DFT results

With WC, we obtain for Cu3InC (Pm-3m) (on the lattice of Ni3InC) a density of states within about 0.2 eV of the Fermi energy of 0.276 states/eV per atom.
Calculations on Pd3Au (I4/mmm) (-2.25% biaxial strain in the (100) plane, other dimensions held) with HSE06 yield a density of states within about 0.2 eV of the Fermi energy of 0.923 states/eV per atom, a mean magnitude of the group velocity on the Fermi surface of 3.973 10⁵ m/s, an elastic strain energy of 17.63 meV/atom and a half-trace of the in-plane stress tensor (compression negative) of -8.439 GPa.
Calculations on Zn4OTe3 (P-43m) (+3% biaxial strain in the (001) plane, other dimensions held) with PBEsol yield a density of states within about 0.2 eV of the Fermi energy of 0.253 states/eV per atom, an elastic strain energy of 15.84 meV/atom and a half-trace of the in-plane stress tensor (compression negative) of 3.485 GPa.
With LDA, we obtain for D022 VNi3 (I4/mmm) (+1.5% biaxial strain in the (001) plane, other dimensions held) a density of states within about 0.2 eV of the Fermi energy of 0.693 states/eV per atom and a mean magnitude of the group velocity on the Fermi surface of 2.631 10⁵ m/s.
With MS-PBEl, we obtain for Ta2V3Cr (R-3m) (remark: doubtful: the average over energy may be far from the value at the Fermi level itself, and can even change the other way) a density of states within about 0.2 eV of the Fermi energy of 0.676 states/eV per atom.
Calculations on L12 Pt3Sn with r2SCAN yield a density of states within about 0.2 eV of the Fermi energy of 0.286 states/eV per atom and a mean magnitude of the group velocity on the Fermi surface of 3.201 10⁵ m/s.
Calculations on Au3InSb2 (I4/mmm) with rev-vdW-DF2 yield a density of states within about 0.2 eV of the Fermi energy of 0.446 states/eV per atom.
With LDA, we obtain for ScRhPtPd (Pmmm) a density of states within about 0.2 eV of the Fermi energy of 0.966 states/eV per atom and a mean magnitude of the group velocity on the Fermi surface of 3.738 10⁵ m/s.
With r2SCAN, we obtain for Au4Cu3 (I4/mmm) a density of states within about 0.2 eV of the Fermi energy of 0.280 states/eV per atom.
Calculations on ZrInSeS (R3m) with HSEsol yield a density of states within about 0.2 eV of the Fermi energy of 0.411 states/eV per atom and a mean magnitude of the group velocity on the Fermi surface of 5.399 10⁵ m/s.
With HSEsol, we obtain for ScSb (P6_3/mmc) (at 1 GPa) a density of states within about 0.2 eV of the Fermi energy of 0.153 states/eV per atom and a mean magnitude of the group velocity on the Fermi surface of 5.871 10⁵ m/s.
With PBEsol, we obtain for MgScPdNi (F-43m) a density of states within about 0.2 eV of the Fermi energy of 0.640 states/eV per atom, a mean magnitude of the group velocity on the Fermi surface of 5.450 10⁵ m/s, a polycrystalline shear modulus in the Voigt-Reuss-Hill approximation of 34.65 GPa, an E_VRH of 94.16 GPa, a stiffness matrix element C11 of 134.8 GPa and a stiffness matrix element C12 of 99.26 GPa.
With r²SCAN+D3(BJ)-ATM, we obtain for Y2PtCu (P4/mmm) a density of states within about 0.2 eV of the Fermi energy of 0.609 states/eV per atom, a mean magnitude of the group velocity on the Fermi surface of 6.185 10⁵ m/s, an unscreened plasma energy averaged over polarisation directions of 5.826 eV, a ħω_p,ab of 5.633 eV, a Drude ħω_p (c-axis component) of 6.193 eV and an orientationally averaged ρλ figure of merit of 9.685 10⁻¹⁶ Ω m².
Calculations on V2Cu3 (I4/mmm) with PBEsol+SOC yield a density of states within about 0.2 eV of the Fermi energy of 1.002 states/eV per atom.
Calculations on PtPdGeSi (Pmn2_1) (on the lattice of PtNiGeSi) with r2SCAN yield a density of states within about 0.2 eV of the Fermi energy of 0.209 states/eV per atom.
Calculations on Sr4AgAs (P2/m) (on the lattice of Ba4AgAs) with SOGGA yield a density of states within about 0.2 eV of the Fermi energy of 0.825 states/eV per atom.
With optB86b-vdW, we obtain for Zr3Cu (P4/mmm) a density of states within about 0.2 eV of the Fermi energy of 0.855 states/eV per atom.
With PBEsol, we obtain for LaGaZn (C2/m) a density of states within about 0.2 eV of the Fermi energy of 0.499 states/eV per atom, a polycrystalline shear modulus in the Voigt-Reuss-Hill approximation of 42.89 GPa, an E_VRH of 104.7 GPa, an unscreened plasma energy averaged over polarisation directions of 2.485 eV, an orientationally averaged ρλ figure of merit of 31.95 10⁻¹⁶ Ω m² and a ν_VRH of 0.221.
With optB86b-vdW, we obtain for LaAu2ZnGa (I-4m2) a density of states within about 0.2 eV of the Fermi energy of 0.646 states/eV per atom.
Calculations on Y4Al2O (I4/mmm) with HSE12 (remark: doubtful: the average over energy may be far from the value at the Fermi level itself, and can even change the other way) yield a density of states within about 0.2 eV of the Fermi energy of 0.182 states/eV per atom.
With LDA, we obtain for La4SnSe3 (I4/mmm) (+1.6% uniaxial strain along [100], other dimensions held) a density of states within about 0.2 eV of the Fermi energy of 0.412 states/eV per atom.
With HSE06, we obtain for WGe2 (I4/mmm) (+1.5% uniaxial strain along [100], other dimensions held) a density of states within about 0.2 eV of the Fermi energy of 0.108 states/eV per atom, an elastic strain energy of 3.851 meV/atom and a uniaxial stress (tension positive) of 5.496 GPa.
With HSE06, we obtain for Y2ZrAl6 (P6/mmm) a density of states within about 0.2 eV of the Fermi energy of 0.268 states/eV per atom.
With LAK, we obtain for YRu2Ge2 (I4/mmm) (on the lattice of CaRu2Ge2) a density of states within about 0.2 eV of the Fermi energy of 0.472 states/eV per atom.